First-principles data

amorphous phase of InGaZnO4, reaction Zn-O + H2 → Zn-H + H-O of one molecule with one Zn-O bond, at one 1.99 Å bond picked as typical, with the attacked Zn bonded to 4 O, and the leaving O to 3 Zn and 1 In at angles of 107°, 108° and 126° to the bond, at the transition state
functional: r2SCAN+rVV10
remark: a learned potential made the glass; other bonds change too; reducing the cations instead may be far more favourable
atoms-in-molecules (AIM) charge on the Zn undergoing attack: 1.27 e
Bader charge on the leaving O atom: -1.23 e
Bader effective charge of the attacking H atom from the molecule: -0.31 e
Bader charge of the transferred hydrogen: 0.29 e